Computed values

[r2SCAN] AlInSr2O5 (space group Cmc21) (remark: signs depend on the cell's orientation): piezoelectric strain coefficient d15 = 1.0 pC/N, piezoelectric strain coefficient d24 = 5.8 pC/N, piezoelectric strain coefficient d31 = -1.3 pC/N, piezoelectric strain coefficient d32 = -3.1 pC/N, piezoelectric strain coefficient d33 = 11.0 pC/N
[r2SCAN] IrSrO4 (space group Pbcm): O a-axis RMS displacement at 298 K = 0.081 Å, rms displacement of O along the b axis at 298 K = 0.086 Å, √⟨u_c²⟩ of O at 298 K = 0.085 Å